one rhodium atom incorporated substitutionally on the titanium sublattice 1.0 Å beneath the C49-TiSi2(021) surface terminated by silicon, axes a < c < b by rev-vdW-DF2 (remark: this method missed its lab check on pure metals; the real surface would probably be partly covered by its own adatoms) -> reaction energy ΔE for host + Rh(s) → Rh-substituted host + Ti(s) 0.38 eV, E_seg (vs. equivalent site 4.5 Å deep, negative when this site is preferred) -1.36 eV